Computed values

* surface-hydroxylated m-HfO2(-111) (2.3 OH_t and 2.3 OH_br per nm²), surface Hf atom (bonded to 6 O, and to N of the adsorbate; 1.5 Å below the adsorbate-free surface's top heavy atom; one of 2 alike) beside intact adsorbed Al(NMe2)3, adsorbate coverage of 0.76 per nm²: r2SCAN ΔSCF on r2SCAN+rVV10 geometries (remark: its lab check passed, but had no case like this; its calibration, in a metal, may not carry over; less sure, as electrons probably drifted into a level that the hole pulls down; less sure for a transition metal in a compound) Hf 4f7/2 BE (vs. E_vac of the adsorbate-free surface, one-point calibration to experiment) 21.34 eV
* amorphous SiO2 with 4.1 OH groups/nm², Mo atom (in Cl2Mo; bonded to 2 Cl, and to 3 O of the surface) of the adsorbed product of the step O-H* + (O)2MoCl3* → (O)3MoCl2* + HCl (earlier: MoCl5 binds at O-H and loses Cl as HCl, then the grafted group loses Cl as HCl to another O-H), adsorbate coverage of 0.69 per nm²: PBEsol ΔSCF on r2SCAN+rVV10 geometries (remark: its lab check passed, but had no case like this; one small patch, and a learned potential made the glass; the surface is metastable, as it has a lower form; its calibration, in a metal, may not carry over; the product may have lower forms; about the mean of a spin-split line; functionals disagree widely; less sure for a transition metal in a compound) Mo 3d5/2 BE (vs. E_vac of the adsorbate-free surface, one-point calibration to experiment) 237.87 eV